Calculated properties

[PBE+D4] AgCuAl2 (Pmm2), +4.5% uniaxial strain along [001]: electronic density of states near the Fermi level (within about 0.2 eV) = 0.259 states/eV per atom, average Fermi velocity = 8.444 10⁵ m/s, energy difference ΔE with respect to the unstrained lattice = 7.379 meV per atom, uniaxial tensile stress (negative in compression) = 3.315 GPa
[DFT (PBEsol)] cubic YGa3 (Pm-3m, cubic), pressure: 10 GPa: electronic density of states near the Fermi level (within about 0.2 eV) = 0.360 states/eV per atom, average Fermi velocity = 8.062 10⁵ m/s
[r2SCAN meta-GGA] L12 TiPd3: electronic density of states near the Fermi level (within about 0.2 eV) = 0.503 states/eV per atom, average Fermi velocity = 2.248 10⁵ m/s, Hill shear modulus = 92.71 GPa, Young's modulus E in the Hill approximation = 240.8 GPa, C11 = 285.5 GPa, C12 = 156.3 GPa
[DFT-LDA] trigonal TiVI6 (P-31m, trigonal), [0001] axis strained by +1%, remaining dimensions unchanged: electronic density of states near the Fermi level (within about 0.2 eV) = 0.734 states/eV per atom, spin polarization ratio near the Fermi energy = 65.62 %, maximum local spin moment = 2.014 μB